PBEsol run on InVO4 in Pnc2, neutral In-on-V antisite, 24-atom cell finished: total magnetic moment per cell = 2 Bohr magnetons, maximum site-projected spin moment = 0.212 Bohr magnetons
r2SCAN run on HfSn4S2Se8 in P3m1, Fe substitutional on Sn (site 2 of 4), 1/12 substitution finished: total magnetic moment per cell = 2 Bohr magnetons, maximum site-projected spin moment = 2.354 Bohr magnetons